First-principles data

formula  symmetry  case  theory  remark  result
Ag3ZnO2  P31m  -  r2SCAN  -  density ρ 8.22 g/cm³; cohesion energy 3.20 eV/atom; DOS at the Fermi level 0.191 per eV per atom
N6 P3 Ti1  P21/c  -  r²SCAN+rVV10  the magnetic order is undecided  maximum atomic magnetic moment μ_max 0.77 μB; μ_0M_s 0.11 T; energetic preference for ferromagnetism over the lowest-lying alternative ordering 0.0 meV per magnetic atom
As5 Ru1 Si2 Sn1  P21/c  -  r²SCAN+rVV10  -  density ρ 5.83 g/cm³; E_compound − E_competing phases 87 meV/atom; cohesion energy 4.05 eV/atom; DOS at the Fermi level 0.10 per eV per atom
Co5 Ni3  Pn-3m  -  r2SCAN  -  formation enthalpy 0.04 eV/atom
Cr4 La4 O11  P2/c  -  r²SCAN+U  -  bulk modulus B 164 GPa
Fe4 O8 Si1 Zn1  Imm2  -  r²SCAN+U  -  calculated energy band gap 0.64 eV
Al3NbO6  C2/m  -  r2SCAN  -  density ρ 4.43 g/cm³; E_compound − E_competing phases 64 meV/atom; cohesion energy 6.49 eV/atom
KSbO3  Fd-3m  -  r2SCAN  -  formation enthalpy -1.76 eV/atom
Ca3 Ir1 O5  C2/m  -  r2SCAN  -  calculated energy band gap 0.39 eV
Hf2 Mo2 N1  P3  -  r2SCAN  -  cell volume per atom 15.6 Å^3/atom
Ni3Mn9O16  P1  -  r²SCAN+U  -  maximum atomic magnetic moment μ_max 3.97 μB; μ_0M_s 1.20 T; energetic preference for ferromagnetism over the lowest-lying alternative ordering -29 meV per magnetic atom
In7Ge3  P-3m1  -  PBEsol  -  cell volume per atom 25.8 Å^3/atom
Cu1 Ga1 N2 Sr1  P3m1  -  r2SCAN  -  density ρ 6.19 g/cm³; E_compound − E_competing phases 331 meV/atom; cohesion energy 3.88 eV/atom; DOS at the Fermi level 0.16 per eV per atom
Co2 Nb1 W1  R3m  -  r2SCAN  the magnetic order is undecided  magnetic moment 0.34 Bohr magnetons per atom
Ba2AlIO6  Fm-3m  -  r2SCAN  -  density ρ 6.47 g/cm³; E_compound − E_competing phases 226 meV/atom; cohesion energy 4.75 eV/atom
As2 Pt1 Y2  R-3m  -  r2SCAN  -  modulus of rigidity 48 GPa; Young modulus 126 GPa
Sc2HfN  C2/m  -  r2SCAN  -  formation enthalpy -1.08 eV/atom
Hf2Ni6Al5  Pm-3  -  r2SCAN  -  magnetic moment 0.00 Bohr magnetons per atom
Co2 Fe1 Nb3 Te6  P31m  (10-10)-oriented surface  r²SCAN+rVV10  -  specific surface energy 1.22 J/m2
Co2 Te3  C2/m  -  r²SCAN+rVV10  -  modulus of rigidity 26 GPa; Young modulus 69 GPa
LiZnIn3Bi4  R3m  -  r²SCAN+rVV10  -  density ρ 7.13 g/cm³; E_compound − E_competing phases 24 meV/atom; cohesion energy 2.48 eV/atom; DOS at the Fermi level 0.03 per eV per atom
ordered BeSe0.5S0.5  I-42d  -  HSE06  -  calculated energy band gap 3.69 eV
Cl6 Fe1 W1  Pmma  -  r²SCAN+U+rVV10  -  formation enthalpy -1.02 eV/atom
Al1 Co1 O3  C2/m  -  r²SCAN+U  -  formation enthalpy -2.22 eV/atom